| compound | symmetry | system | functional | remark | result |
|---|---|---|---|---|---|
| monoclinic HfO2 | - | cobalt atom occupying a hafnium lattice site (CoHf), charge +2, spin 3/2, about C1 symmetry, nucleus: O with 1 Co at 1.84 Å and 2 Hf at 2.11 to 2.15 Å, 1.84 Å from the atom with the most spin | r2SCAN on HSE06 geometries | a lower, rearranged state exists; the ground state is unsure; in a test radical the isotropic part was over 25% off the all-electron value | isotropic ¹⁷O hyperfine coupling a -3.57 MHz; axial ¹⁷O hyperfine coupling b (A∥ = a + 2b) 3.42 MHz |
| amorphous multicomponent oxide with In, Ga and Zn cations in a mole ratio of 1:3:6 | - | O atom (bonded to 4 Zn; 3.04 Å from the defect) at an O vacancy holding two H (charge +2; as one H on metal and a hydroxyl; the missing O was bonded to 1 In, 1 Ga and 2 Zn; nearest metals Ga at 1.9 Å, Zn at 2.0 Å, Zn at 2.2 Å, In at 3.1 Å and Ga at 3.5 Å) | HSE06 on r2SCAN geometries | such values missed their lab check; a learned potential made the glass | quadrupole coupling C_Q of ¹⁷O 1.73 MHz |
| Si-terminated Mo3Si(110) with one Mo atom 4.1 Å below the surface replaced by Ta | - | - | rev-vdW-DF2 | this method missed its lab check on pure metals | substitution energy (Ta taken from solid Ta, Mo returned to solid Mo) -0.17 eV |
| B(OMe)3 adsorbed on α-cristobalite SiO2(101) with 4.9 single silanols per nm² | - | adsorbed as the whole molecule, 0.61 per square nanometre | rev-vdW-DF2//r2SCAN+rVV10 | the same calculation in r2SCAN+rVV10 missed its lab check | adsorption energy (negative if bound) -0.82 eV |
| elementary step Al(N(CH3)2)2* + TaBr5* → Al(N(CH3)2)2Br* + TaBr4* over Al3Ta(110) with Al termination | - | - | RPBE//rev-vdW-DF2 | this method puts whole depositions too far uphill | reaction energy (each species adsorbed separately) -1.51 eV |
| amorphous multicomponent oxide with In, Ga and Zn cations in a mole ratio of 3:1:2 | - | O atom (bonded to 2 In and 2 Zn at 1.95 to 2.20 Å), defect-free, melt-quenched sample 3 | r2SCAN with semicore states | such values missed their lab check; a learned potential made the glass | quadrupole coupling C_Q of ¹⁷O -1.21 MHz |
| gaseous HfCl3(StBu) | - | name: (tert-butanethiolato)trichlorohafnium | ωB97M-V without VV10//ωB97X-D3(BJ) | not checked against measurements | mean static electronic polarizability 22.7 Å³ |
| bare Pt(111) | - | HfCl4 adsorbed on a full inhibitor layer of ethanol (bound by EtOH → C2H5O* + ½ H2; 4.2 per nm²), less one molecule per cell,, 1.67 nm² cell | r2SCAN+rVV10 | not checked against measurements | molecular adsorption energy (negative if bound) -1.87 eV |
| Mo(N(CH3)2)3(NH) adsorbed on Mo/N-terminated β-Mo2N(001) | - | - | rev-vdW-DF2 | - | net Bader charge on the adsorbate -0.87 e; work function change on adsorption (one adsorbate per 1.62 nm²) -0.82 eV; highest harmonic wavenumber of the adsorbate 3370 cm-1 |
| reaction Fe(CO)2(g) → Fe(CO)(g) + CO(g) | - | - | r2SCAN-D4//ωB97X-D3(BJ) | not checked against measurements; a ground state's spin is unsure | bond dissociation energy at 0 K 1.54 eV |
| surface reaction Ir(cyclo[CCHCHCHCH])(CO)2_ads → Ir(CO)2_ads + cyclo[CCHCHCHCH]_ads on Ir(211) | - | - | rev-vdW-DF2 | this method puts whole depositions too far uphill | reaction energy (each species adsorbed separately) 0.06 eV |
| amorphous In-Ga-Zn oxide (In:Ga:Zn = 1:4:1) | - | O atom (bonded to 1 In and 2 Ga; 2.78 Å from the defect) at an O vacancy holding two H (charge 0; as two H on metals; the missing O was bonded to 1 In and 2 Ga; nearest metals Ga at 2.1 Å, Ga at 2.4 Å, In at 2.5 Å, Ga at 2.9 Å and Ga at 3.3 Å) | HSE06 on r2SCAN geometries | such values missed their lab check; a learned potential made the glass | quadrupole coupling C_Q of ¹⁷O 5.61 MHz |
| gaseous RhCp(CO)(PMe3) | - | name: carbonyl(cyclopentadienyl)(trimethylphosphine)rhodium | ωB97M-V//ωB97X-D3(BJ) | not checked against measurements; the ion is at best metastable; a dipole-bound anion wouldn't show in this basis | adiabatic electron affinity -0.16 eV |
| gas-phase reaction SiH3(NEtMe) → SiH4 + MeN=CHMe | - | - | ωB97M(2)//PBE0-D3(BJ) | not checked against measurements | activation enthalpy at 298 K (one step) 306.6 kJ/mol |
| bare TiN(100) slab | - | inhibitor layer of aniline (bound by aniline → C6H6N* + ½ H2), 0.6 molecules per nm² in a 1.78 nm² surface cell | r2SCAN+rVV10 | its electronic state is in doubt | fraction of the surface covered by the molecules' van der Waals spheres 0.21; diameter of the widest opening 11.3 Å; mean height of the molecules' top atoms above the surface 3.6 Å |
| decomposition of adsorbed cyclo[CH(SiCl3)CHCHCHCH] into the adsorbates cyclo[CH(SiCl2)CHCHCHCH] and Cl on ScSi(010) terminated by Sc and Si (unit cell with c < a < b) | - | - | optB88-vdW//rev-vdW-DF2 | the same calculation in rev-vdW-DF2 missed its lab check | activation barrier from the adsorbed reactant 0.21 eV; energy of the transition state relative to the gas-phase reactant -1.79 eV |
| Rh(CH2CHCH2)3 + AlH(CH3)2 → RhH(CH2CHCH2)2 + Al(CH2CHCH2)(CH3)2 (gas-phase ligand exchange) | - | - | r2SCAN-D4//ωB97X-D3(BJ) | not checked against measurements | reaction enthalpy at 298 K 2.1 kJ/mol |
| nickel silicide (NiSi) | Pnma | randomly distributed H interstitials, 6.2 defects per 100 lattice sites | PBEsol | - | shortest distance from H to the nearest H 2.98 Å; shortest distance from H to the nearest Ni 1.64 Å; shortest distance from H to the nearest Si 1.91 Å; shortest distance from Ni to the nearest Ni 2.59 Å; shortest distance from Ni to the nearest Si 2.21 Å; shortest distance from Si to the nearest Si 2.54 Å |
| third intermediate in the aqueous cleavage of the Si-Si bond of Si(OH)3-SiH3 (a cluster model of silicon) by water | - | 2 further explicit waters, in pure water, associative path; at this point: with the bond broken and a new group on the center | ωB97M-V/SMD//B3LYP-D4 | a structure keeps a stray imaginary mode | intrinsic atomic orbital charge on the central Si 1.97 e; intrinsic atomic orbital charge on the leaving Si -0.23 e |
| an O vacancy near the interface of Al2O3 on Si(001) | - | 0.2 Å into the amorphous Al2O3 from interface 1, the upper (001) face of Si against Al2O3, total charge 0, reaction: among the atoms of the O vacancy + H2, a step that breaks Si-Si, Al-O, O-Al, O-Al and H-H and forms Si-H, Si-H, Si-H and Al-H | HSE06 | one path at one site in one model; not checked against measurements | reaction energy (final less initial state) 0.59 eV |
| bare (100)-oriented copper surface | - | ordered monolayer of the carboxylic acid C9H18O2 (R-COOH → RCOO* + ½ H2, R = octyl), grafting density 5.26 molecules/nm², 2 per simulation cell | optB88-vdW on rev-vdW-DF2 geometries | this kind of calculation missed its lab check; such changes were mostly too negative; noisy by about 0.05 eV | change in work function on coating -0.73 eV |
| intermediate of the gas-phase oxidative addition Cu(hfac) + Si2H6 → Cu(SiH3)2(hfac) | - | singlet, with both the old and the new bonds; hfac: hexafluoroacetylacetonate | ωB97X-D3(BJ) | - | Si-Si distance (bond that the reaction breaks) 2.34 Å; Si-Si Mayer bond order (bond that the reaction breaks) 0.85; Cu-Si distance (shorter bond that the reaction forms) 2.43 Å; Cu-Si Mayer bond order (shorter bond that the reaction forms) 0.38; Cu-Si distance (longer bond that the reaction forms) 2.44 Å; Cu-Si Mayer bond order (longer bond that the reaction forms) 0.38 |
| gas-phase reaction InCp + H2O → In(OH) + CpH | - | - | PBE0-D3(BJ) | not checked against measurements | reaction enthalpy at 298 K 73.6 kJ/mol; reaction entropy at 298 K and 1 bar 28 J/(mol K) |
| silylation channel of the gas-phase In(CH3)3 + SiH4 reaction leading to In(SiH3)(CH3)2 + CH4 | - | - | CCSD(T)//ωB97X-D3(BJ) | not checked against measurements; its basis overbinds saddles with such heavy atoms, so the barrier is probably too low | activation enthalpy at 298 K (from separated reactants, singlet path) 147.6 kJ/mol |
| beta-Si3N4 | - | oxygen atom occupying a nitrogen lattice site (ON), 3-fold Si-coordinated N site, mean distance 1.73 Å, total magnetic moment 0 μB for q = +1 and 1 μB for q = 0 | r²SCAN | one charge is never the lowest (negative U); one vibration describes it poorly; from an extrapolated curve; such barriers missed their lab check, and real ones can be far lower | classical capture barrier from the configuration-coordinate curves (electron capture at charge +1) 0.45 eV; Marcus capture barrier (electron capture at charge +1) 0.14 eV; Marcus capture barrier (hole capture at charge 0) 0.04 eV |
| the aqueous cleavage of the Ge-O bond of Ge(OH)3-OGe(OH)3 (a cluster model of GeO2) by HF2⁻ | - | 3 further explicit waters, etchant at 1 mol/L, associative path | ωB97M-V/SMD//B3LYP-D4 | this method missed its lab check | Gibbs energy of the product complex relative to the separated reactants (25 °C) 9.0 kJ/mol |
| bare amorphous Al2O3 | - | MoO2Cl2 adsorbed on a full inhibitor layer of (dimethylamino)trimethylsilane (bound by SiMe3(NMe2) → SiC4H12N* + CH3*; 0.9 per nm²), 1.11 nm² cell | r2SCAN+rVV10 | not checked against measurements; includes a rearrangement of the surface; one patch of a glass that a learned potential made | molecular adsorption energy (negative if bound) -1.77 eV |
| zinc-blende InP | F-43m | interstitial lithium diffusion, path: the lowest for long-range travel, charge +1 | HSE06 | the same calculation in r2SCAN missed its lab check | migration volume (positive if pressure raises the barrier) 1.2 Å³; slope of the migration barrier with tensile biaxial strain in the (001) plane -5 meV/%; slope of the migration barrier with tensile strain under uniaxial stress along [110] (minimum over orientations) -8 meV/%; slope of the migration barrier with tensile strain under uniaxial stress along [110] (maximum over orientations) 4 meV/% |
| cadmium selenide (CdSe) | F-43m | shifted antiphase boundary (APB) on the (110) plane, after shear displacement parallel to the boundary plane, starting from the ideal structure | LDA on r2SCAN geometries | not checked against measurements | fault energy 352 mJ/m² |
| a-InGaZnO4 (cooling rate 3 K/ps) | - | O atom (neighbours Ga at 1.83 Å (which has 4 O), In at 2.15 Å (3 O), In at 2.21 Å (6 O); 3.85 Å from the defect) at an O vacancy holding one H (charge -1; as H on metal; the missing O was bonded to 1 Ga and 3 Zn; nearest metals Zn at 2.0 Å, Ga at 2.0 Å, In at 2.1 Å, Zn at 2.8 Å and Ga at 2.9 Å) | HSE06 ΔSCF on r2SCAN geometries | not checked against measurements; a learned potential made the glass; metals trap two of the electrons, and in HSE06 such forms are almost never as stable as charge +1; without the cell's charged background, about 0.2 eV higher per unit of positive charge | core-level O 1s binding-energy shift (relative to its element's mean in the defect-free film) -0.51 eV |
| loss of one H atom from adsorbed CH2CHCHC to the surface, forming CHCHCHC* and H*, on Si-terminated WSi2(112) in the tetragonal phase | - | - | r2SCAN+rVV10//rev-vdW-DF2 | the same calculation in rev-vdW-DF2 missed its lab check; the surface itself rearranges | activation barrier from the adsorbed reactant 1.55 eV |
| Ru (0001), bare | - | reaction Ru(acac)2(CO)2 → Ru(acac)2(CO)* + CO* (Ru(acac)2(CO)2 = bis(acetylacetonato)dicarbonylruthenium) at a full inhibitor layer of (dimethylamino)trimethylsilane (bound by SiMe3(NMe2) → SiC5H14N* + ½ H2; 1.9 per nm²), in-plane cell area 1.57 nm² | rev-vdW-DF2//r2SCAN+rVV10 | not checked against measurements; a lower path may exist; the inhibitors move aside, over an unknown barrier; the top may be a constrained point on the way into the layer | transition-state energy (relative to the separated reactants) 0.18 eV; shift of the transition-state energy by the inhibitor (inhibited less uninhibited surface, each at its best site) 3.18 eV |